VZrCN (space group #51) | HSE06 | density of states N(E) averaged over approximately EF ± 0.4 eV: 0.325 states/eV per atom
AgFeCo8 (space group #13), 2 + 2 superlattice | PBEsol | density of states N(E) averaged over approximately EF ± 0.4 eV: 1.038 states/eV per atom | spin polarization P close to the Fermi level: -64.59 % | maximum local spin moment: 2.577 Bohr magnetons
RhCaSi (space group #129) | HSE12 | density of states N(E) averaged over approximately EF ± 0.4 eV: 0.331 states/eV per atom
SnNi2Gd2Ge (space group #187), 1 + 1 superlattice | r2SCAN | density of states N(E) averaged over approximately EF ± 0.4 eV: 0.637 states/eV per atom | spin polarization P close to the Fermi level: 0.36 % | maximum local spin moment: 6.813 Bohr magnetons